Simulation summary

PBEsol on rescaled r²SCAN geometries run on In (I4/mmm), cleavage on the (101) plane, body-centred tetragonal structure, cut between atomic planes 2.72 Å apart (remark: not checked against measurements; in r2SCAN the structure is unstable, or nearly so, even before it's strained) finished: relaxed work of separation (both faces together, in the 1×1 cell) = 0.849 J/m², rigid work of separation (both faces together, unrelaxed) = 0.849 J/m², peak traction (in rigid separation, estimated at r2SCAN's peak opening) = 5.33 GPa
HSE06 on r²SCAN geometries run on Ga2 O3 (C2/m), cleavage along the (-111) plane, β-Ga₂O₃ prototype, setting b < c < a, β = 104°, O/O terminations, atomic plane spacing of 0.30 Å at the cut (remark: not checked against measurements) finished: relaxed work of separation (both faces together, in the 1×1 cell) = 2.78 J/m²
PBEsol on rescaled r²SCAN geometries run on PtAl2 (Fm-3m), cleavage on the (111) plane, fluorite-type structure, cut between atomic planes 1.70 Å apart, with Al outermost on both sides (remark: not checked against measurements) finished: relaxed work of separation (both faces together, in the 1×1 cell) = 2.60 J/m², rigid work of separation (both faces together, unrelaxed) = 2.79 J/m², peak traction (in rigid separation, estimated at r2SCAN's peak opening) = 18.3 GPa
r²SCAN+rVV10 on r²SCAN geometries run on Al1 Ir1 (Pm-3m), cleavage along the (110) plane, cleaved between atomic layers 2.12 Å apart, each surface terminated by both Ir and Al (remark: not checked against measurements) finished: relaxed work of separation (both faces together, in the 1×1 cell) = 4.55 J/m², rigid work of separation (both faces together, unrelaxed) = 5.05 J/m², peak traction (in rigid separation, estimated at r2SCAN's peak opening) = 34.6 GPa